Calculations on NbWSSe3 (Pmm2) with LDA (remark: doubtful: it includes the strain energy of another functional's geometry) yield an energy of formation of -0.84 eV per atom.

With PBEsol, we obtain for Mn6AgZnCN (P4mm) (1 + 1 superlattice) a volume of 11.0 Å³ per atom.